Calculated properties

formula  space group  system  functional  remark  magnetization M [Bohr magnetons per atom]
Fe7Pt  I4/mmm  -  r2SCAN meta-GGA  -  2.48
NpCo2Si2  I4/mmm  -  HSE12  not the ground state  0.68
Fe4Co2PtNi3  Amm2  -  r2SCAN meta-GGA  -  1.78
Fe2CoAlC  P4/mmm  at 1.5 GPa  DFT-LDA  -  0.09
U-Sn compound USn  #141  -  PBEsol+SOC  -  1.11
barium strontium iron oxide (BaSr2FeO5)  #71  AFM stacking of FM (001) layers  HSE06 hybrid DFT  doubtful  0.00
Cr-Ni-Au compound Cr2NiAu  #123  -  DFT (PBEsol)  -  0.00
C12H12Br2Cl2CuN2  P-1  +3% biaxial strain in the (001) plane, other dimensions held  DFT-LDA  -  0.03
Ga-Mn-Rh compound GaMnRh2  #123  -  r²SCAN+SOC  -  1.10
Cr2O3  Immm  spins 120° spiral  HSE06 hybrid DFT  -  0.00
Ir-Pt-Ag compound IrPt4Ag3  #156  (0001) in-plane biaxial strain of +1.5%, no out-of-plane cell relaxation  r2SCAN meta-GGA  doubtful  0.26
chromium palladium telluride (CrPd5Te)  #123  -  HSEsol  -  0.00